Computed values

gas-phase ion-pair formation e⁻ + TeH(OtBu) → TeH⁻ + OtBu⁺ (rearranged) + e⁻
functional: CCSD(T)//ωB97X-D3(BJ)
remark: not checked against measurements
thermochemical threshold energy at 0 K: 6.09 eV

gas-phase dissociative ionization e⁻ + Ta(NEt)Br3 → Ta(NEt)Br2 + Br⁺ + 2 e⁻
functional: CCSD(T)//ωB97X-D3(BJ)
remark: not checked against measurements
thermochemical threshold energy at 0 K: 15.88 eV